Calculated properties

r²SCAN+rVV10 with HSE06 band edges predicts that the point defect C_P in GeP₂ (Pbam, no. 55) (Wyckoff position 4h (0.05, 0.9, 0.5), at the chemical potential limit most favourable to the defect) has a formation energy with Fermi level in mid gap of 2.35 eV.

r²SCAN+rVV10 with HSE06 band edges predicts that O on Se's site in BaAsSe3 (P21/c) (site 4e at 0.13 0.19 0.95, in the growth that favours it most) (remark: further charges may be stable) has a formation energy with Fermi level in mid gap of 0.56 eV.

r²SCAN with HSE06 band edges gives the point defect F_Te in wurtzite BeTe (P6₃mc, no. 186) (at the chemical potential limit most favorable to the defect) a formation energy with Fermi level in mid gap of 3.11 eV.

r²SCAN with HSE06 band edges gives the point defect Mg_La in Ba₂LaSbO₆ (R3̄, no. 148) (at the chemical potential limit most favorable to the defect) a formation energy with Fermi level in mid gap of -0.43 eV.

r²SCAN+rVV10 with HSE06 band edges gives the point defect O_Te in rock-salt SrTe (Fm3̄m, no. 225) (at the chemical potential limit most favorable to the defect) a formation energy with Fermi level in mid gap of 1.79 eV.

r²SCAN+rVV10 with HSE06 band edges gives the point defect S_Se in beta-InSe (at the chemical potential limit most favorable to the defect) a formation energy with Fermi level in mid gap of 0.06 eV.

r²SCAN with HSE06 band edges gives the point defect F_O in Sr₂LaGaO₅ (Fmmm, no. 69) (Wyck. 8e, frac. coords 0.25 0.25 0, defect's lowest-energy growth limit) (remark: further charges may be stable) a formation energy with Fermi level in mid gap of -0.12 eV.

r²SCAN with HSE06 band edges predicts that the point defect Si_N in Ca₄SiN₄ (P2₁/c, no. 14) (Wyck. 4e, frac. coords 0.4 0.53 0.6, defect's lowest-energy growth limit) (remark: further charges may be stable) has a formation energy with Fermi level in mid gap of 3.09 eV.